Calculated properties

compound; symmetry; case; functional; remark; result
InTaS₂Se₂; P2₁/c; -; PBEsol; -; shortest interatomic contact 2.385 Å
gallium nitride (GaN); I4̄m2; N-site Ge, (001)-oriented, in-plane biaxial strain of -2.4%, 1 of 16 sites doped; r²SCAN; doubtful; net spin magnetisation per cell 1 μB
SnBeS₂; Cm; 2D slab, 3 monolayers; HSE06@PBE; doubtful; electron affinity 4.3 eV
ZrVP; Pnma; (001) surface, 11.7 Å thick layer; LDA; -; mean density of states in a window of roughly ±0.2 eV centred on EF 0.746 states/eV per atom
Bi₂FeAlO₆; R3; Fe-site Pb, 1 in every 4 substituted; PBE; not the ground state; "net spin magnetisation per cell 14 μB; highest spin moment of any atom 4.028 μB"
sodium iron arsenide (NaFeAs); P4/nmm; -; MACE-MPA-0 (machine-learned potential); -; atomic volume 17 Å³ per atom
ZrNbN₂; Pmma; N-site O (next to 2 Nb and 4 Zr), x_O = 25%; PBE; -; mean density of states in a window of roughly ±0.4 eV centred on EF 0.310 states/eV per atom
PdTiMoSe₆; Cm; 2D slab, 2 monolayers; r2SCAN+rVV10; -; mean density of states in a window of roughly ±0.2 eV centred on EF 0.213 states/eV per atom